Calculated properties

compound, space group, case, functional, remark, lowest plasmon energy (best-conducting or mean polarization) [eV]
Ba3LaZr2Ti2N8, Pm, -, "r2SCAN+rVV10, for the best-conducting or the mean polarisation", -, 1.07
Sn2SbTe, R-3m, -, "r2SCAN, for the best-conducting or the mean polarisation", above a zero of ε1 at 0.92 eV that is too damped to count, 15.11
Mg2Cu, Fddd, -, "r2SCAN, for the best-conducting or the mean polarisation", -, 11.33
LaPrTe2, R-3m, -, "r2SCAN+rVV10, for the best-conducting or the mean polarisation", above a zero of ε1 at 2.19 eV that is too damped to count, 10.25
Ca4AgO5, I4/m, -, "r2SCAN, for the best-conducting or the mean polarisation", -, 1.84
Ca3NdTbTe2Se3, R3m, -, "r2SCAN+rVV10, for the best-conducting or the mean polarisation", above a zero of ε1 at 0.23 eV that is too damped to count, 1.68
Sr4Ta3VO12, P4/mnc, "wavelength: 555, thickness: 200", "r2SCAN, for the best-conducting or the mean polarisation", -, 0.71
RbTe2, I4/mmm, -, "r2SCAN, for the best-conducting or the mean polarisation", -, 4.09
Li4MgZn12Al12, I-43m, -, "r2SCAN, for the best-conducting or the mean polarisation", above a zero of ε1 at 0.73 eV that is too damped to count, 13.84
Ba3NTe, P63/mmc, -, "r2SCAN+rVV10, for the best-conducting or the mean polarisation", above a zero of ε1 at 1.31 eV that is too damped to count, 9.75
Ti4Ge2N7, R-3m, -, "r2SCAN, for the best-conducting or the mean polarisation", -, 1.85
Zr2AlSi, Amm2, -, "r2SCAN+rVV10, for the best-conducting or the mean polarisation", above a zero of ε1 at 1.08 eV that is too damped to count, 16.93
ordered Hf0.5Ti0.5N, P63/mmc, "wavelength: 633, thickness: 10", "r2SCAN, for the best-conducting or the mean polarisation", -, 2.78
AgPdAl2O4, R-3m, -, "r2SCAN, for the best-conducting or the mean polarisation", above a zero of ε1 at 1.45 eV that is too damped to count, 5.25
MoBe2C2, P-3m1, -, "r2SCAN, for the best-conducting or the mean polarisation", above a zero of ε1 at 0.52 eV that is too damped to count, 23.60
Li3MgHf12N16, Im-3m, -, "r2SCAN, for the best-conducting or the mean polarisation", -, 2.02
La3Al2I4, P-3m1, -, "r2SCAN, for the best-conducting or the mean polarisation", above a zero of ε1 at 0.91 eV that is too damped to count, 10.50
Cu15O8, R-3m, -, "r2SCAN, for the best-conducting or the mean polarisation", above a zero of ε1 at 0.75 eV that is too damped to count, 5.57
ScS, P63/mmc, -, "r2SCAN+rVV10, for the best-conducting or the mean polarisation", -, 2.91
Ta8CN7, Fm-3m, -, "r2SCAN, for the best-conducting or the mean polarisation", above a zero of ε1 at 4.39 eV that is too damped to count, 19.91
La4NdO3, P63/mmc, -, "r2SCAN, for the best-conducting or the mean polarisation", above a zero of ε1 at 0.20 eV that is too damped to count, 12.68
YCu, Pm-3m, -, "r2SCAN+rVV10, for the best-conducting or the mean polarisation", above a zero of ε1 at 2.19 eV that is too damped to count, 10.46
La2NiCu3Si4, P-4m2, -, "r2SCAN, for the best-conducting or the mean polarisation", above a zero of ε1 at 1.32 eV that is too damped to count, 15.10
MoO2, Pnma, -, "r2SCAN, for the best-conducting or the mean polarisation", above a zero of ε1 at 1.74 eV that is too damped to count, 14.03
Cs2Rb4O, I4/mmm, -, "r2SCAN, for the best-conducting or the mean polarisation", -, 2.48
Rb7Na6Cu30Au14, P4/mmm, "wavelength: 633, thickness: 10", "r2SCAN, for the best-conducting or the mean polarisation", -, 1.62
NaCuSeF, P4/nmm, -, "r2SCAN+rVV10, for the best-conducting or the mean polarisation", -, 1.39
CuZnSe2, P-4m2, -, "r2SCAN, for the best-conducting or the mean polarisation", -, 1.90
Nb2VMo2ReAl2, C2, "wavelength: 633, thickness: 10", "r2SCAN, for the best-conducting or the mean polarisation", above a zero of ε1 at 0.25 eV that is too damped to count, 20.99
Mg2Zn, Pnnm, -, "r2SCAN, for the best-conducting or the mean polarisation", -, 11.37
Y15Bi4Mg5AsSe15, P4/mmm, -, "r2SCAN+rVV10, for the best-conducting or the mean polarisation", above a zero of ε1 at 1.81 eV that is too damped to count, 15.89
Sr3Ca2ZrIr, P4/nmm, "wavelength: 633, thickness: 10", "r2SCAN, for the best-conducting or the mean polarisation", above a zero of ε1 at 3.13 eV that is too damped to count, 9.73